DFT results

Within DFT (PBEsol), NaGaSiO4 (I-4) (remark: doubtful) is found to have a hole conductivity effective mass (directional harmonic mean) of 2.971 m₀.
ordered Hg0.4Zn0.6S (R3m) was studied in DFT-LDA, where its hole conductivity effective mass (directional harmonic mean) equals 0.221 m₀, its Voigt–Reuss–Hill shear modulus equals 25.44 GPa, its aggregate Young's modulus Y (VRH) equals 68.58 GPa, its elastic modulus C11 equals 104.3 GPa and its elastic modulus C12 equals 57.12 GPa.
Within r2SCAN+SOC, InAl3BiAs3 (Pm) is found to have a hole conductivity effective mass (directional harmonic mean) of 0.134 m₀.
Within rVV10, VCdBr4 (C2/m) is found to have a hole conductivity effective mass (directional harmonic mean) of 1.875 m₀, a Voigt–Reuss–Hill shear modulus of 11.52 GPa, an aggregate Young's modulus Y (VRH) of 29.91 GPa, a highest spin magnetic moment among all atomic sites of 2.627 μB and a νH of 0.298.
Within r2SCAN meta-GGA, NaLi2Tl2Br5 (Cm) is found to have a hole conductivity effective mass (directional harmonic mean) of 0.821 m₀ and an ω_max(Γ) of the simulation cell of 316.0 cm^-1.
Ba2SrPbS4 (P2/m) was studied in r2SCAN meta-GGA (remark: doubtful), where its hole conductivity effective mass (directional harmonic mean) equals 0.623 m₀.
CaAlGaSe4 (Ama2) was studied in HSE06 hybrid DFT (remark: doubtful), where its hole conductivity effective mass (directional harmonic mean) equals 0.592 m₀.
Within SCAN+rVV10, NaBO2 (I-42d) (remark: doubtful) is found to have a hole conductivity effective mass (directional harmonic mean) of 1.685 m₀.
Within r2SCAN+SOC, TaAlF6 (Fm-3m) is found to have a hole conductivity effective mass (directional harmonic mean) of 1.149 m₀.
Within DFT (PBEsol), ordered Cs3AuI1.5Br0.5 (C2) (remark: doubtful) is found to have a hole conductivity effective mass (directional harmonic mean) of 1.786 m₀.
Na2YScSe2S2 (P2/m) was studied in r2SCAN meta-GGA, where its hole conductivity effective mass (directional harmonic mean) equals 0.490 m₀, its ω_max(Γ) of the simulation cell equals 285.3 cm^-1 and its E_mix (ref. Na2YScSe4 and Na2YScS4, both P2/m) equals 4.323 meV/atom.
ordered GaAs0.5P0.25Sb0.25 (I-4) was studied in AM05, where its hole conductivity effective mass (directional harmonic mean) equals 0.074 m₀ and its E_mix (ref. Ga4P3Sb and Ga4As3Sb, both I-42m) equals 4.538 meV/atom.